Simulation summary

According to PBEsol+SOC, Fe3NiO6 (#65) has a density of states within about 0.2 eV of the Fermi energy of 0.816 states/eV per atom, a largest atomic spin magnetic moment of 3.251 μ_B and a magnitude of the largest atomic orbital magnetic moment of 0.114 μ_B.
According to WC, NiCoSi2 (#26) has a density of states within about 0.2 eV of the Fermi energy of 0.336 states/eV per atom.